DFT results

* gas-phase dissociation SiCl4(PMe3)⁻ → SiCl3(PMe3)⁻ (as loosely held pieces) + Cl: ωB97M-V//ωB97X-D3(BJ) (remark: not checked against measurements) dissociation energy at 0 K 2.21 eV
* ReO2F2⁻(g) → ReOF2(g) + O⁻(g): ωB97M-V//ωB97X-D3(BJ) (remark: not checked against measurements) dissociation energy at 0 K 6.72 eV
* the gas-phase dissociation LaCl3(OH2)⁺ → LaCl3 + H2O⁺: ωB97M-V//ωB97X-D3(BJ) (remark: not checked against measurements) dissociation energy at 0 K 3.71 eV
* fragmentation of gaseous ReO2F2⁺ to ReOF2⁺ and a neutral O atom: ωB97M-V//ωB97X-D3(BJ) (remark: not checked against measurements; a ground state's spin is unsure) dissociation energy at 0 K 5.69 eV
* gas-phase dissociation MoO(NMe2)⁺ → MoO + NMe2⁺: ωB97M-V//ωB97X-D3(BJ) (remark: not checked against measurements; a ground state's spin is unsure; the ion is taken intact, though it has a lower isomer) dissociation energy at 0 K 5.27 eV
* fragmentation of gaseous RhOF2⁺ to RhOF⁺ and a neutral F atom: ωB97M-V//ωB97X-D3(BJ) (remark: not checked against measurements; a ground state's spin is unsure) dissociation energy at 0 K 2.00 eV
* PtCl(CO)2⁺ → CO⁺ + PtCl(CO) (gas phase): ωB97M-V//ωB97X-D3(BJ) (remark: not checked against measurements) dissociation energy at 0 K 6.58 eV
* MnBr(CO)2⁻(g) → Mn(CO)2(g) + Br⁻(g): ωB97M-V//ωB97X-D3(BJ) (remark: not checked against measurements; a ground state's spin is unsure; spin-contaminated) dissociation energy at 0 K 2.27 eV
* gas-phase dissociation TiF4(SMe2)⁺ (in loosely held pieces) → TiF4 + Me2S⁺: ωB97M-V//ωB97X-D3(BJ) (remark: not checked against measurements) dissociation energy at 0 K 0.23 eV
* the gas-phase dissociation SiH3(NEtMe)⁺ → SiH2(NEtMe) + H⁺: ωB97M-V//ωB97X-D3(BJ) (remark: not checked against measurements) dissociation energy at 0 K 9.29 eV
* the gas-phase dissociation n-C3F7I⁻ → CF2ICF2⁻ (as loosely held pieces) + CF3, parent molecule: heptafluoro-1-iodopropane: ωB97M-V//ωB97X-D3(BJ) (remark: not checked against measurements) dissociation energy at 0 K 2.21 eV
* the gas-phase dissociation ZrCpH2⁺ → ZrCpH + H⁺: ωB97M-V//ωB97X-D3(BJ) (remark: not checked against measurements) dissociation energy at 0 K 10.18 eV
* the gas-phase dissociation TiCpCl2⁺ → TiCpCl⁺ + Cl: ωB97M-V//ωB97X-D3(BJ) (remark: not checked against measurements) dissociation energy at 0 K 3.27 eV
* gas-phase dissociation Nb(NtBu)(NEt2)3⁺ → Nb(NtBu)(NEt2)2 + NEt2⁺ (rearranged): ωB97M-V//ωB97X-D3(BJ) (remark: not checked against measurements) dissociation energy at 0 K 1.93 eV
* bond cleavage in isolated SiH2(SH)⁻ giving SiH2⁻ + SH: ωB97M-V//ωB97X-D3(BJ) (remark: not checked against measurements) dissociation energy at 0 K 3.56 eV
* gas-phase dissociation Si(tBu)F3⁻ → Si(tBu)F2 + F⁻: ωB97M-V//ωB97X-D3(BJ) (remark: not checked against measurements; the ion is at best metastable; a dipole-bound anion wouldn't show in this basis) dissociation energy at 0 K 2.82 eV
* gas-phase dissociation Ti(CH2SiMe3)Cl3⁺ → Ti(CH2SiMe3)Cl2⁺ (rearranged) + Cl: ωB97M-V//ωB97X-D3(BJ) (remark: not checked against measurements; the ion is at best metastable) dissociation energy at 0 K 1.74 eV
* gas-phase dissociation SnMe3(GeH3)⁻ → SnMe2(GeH3)⁻ + CH3: ωB97M-V//ωB97X-D3(BJ) (remark: not checked against measurements; the ion is at best metastable) dissociation energy at 0 K 0.76 eV
* gas-phase dissociation Ni(CO)3(thf)⁻ (in loosely held pieces) → Ni(CO)3⁻ + THF, thf: tetrahydrofuran: ωB97M-V//ωB97X-D3(BJ) (remark: not checked against measurements) dissociation energy at 0 K 0.30 eV
* cleavage of free WOCl2⁺ into WCl2 and O with the charge retained on the O fragment: ωB97M-V//ωB97X-D3(BJ) (remark: not checked against measurements; a ground state's spin is unsure) dissociation energy at 0 K 12.57 eV
* the gas-phase dissociation IrF3Cl⁺ → IrF3⁺ + Cl: ωB97M-V//ωB97X-D3(BJ) (remark: not checked against measurements; includes a large, rough spin-orbit shift; a ground state's spin is unsure) dissociation energy at 0 K 2.17 eV
* TiHF2⁻(g) → TiF2(g) + H⁻(g): ωB97M-V//ωB97X-D3(BJ) (remark: not checked against measurements) dissociation energy at 0 K 3.16 eV
* SnCl2(NH2)⁻(g) → SnCl(NH2)(g) + Cl⁻(g): ωB97M-V//ωB97X-D3(BJ) (remark: not checked against measurements) dissociation energy at 0 K 1.76 eV
* the gas-phase dissociation Au(CNMe)⁺ → Au⁺ + CNMe, CNMe: methyl isocyanide: ωB97M-V//ωB97X-D3(BJ) (remark: not checked against measurements; unsure, as CCSD(T) disagrees) dissociation energy at 0 K 3.57 eV